compound  space group  method  energy of mixing from SrPbSSe and SrPbSTe in the R3m structure [meV/atom]
Sr2Pb2S2TeSe  Pm  PBEsol  12.08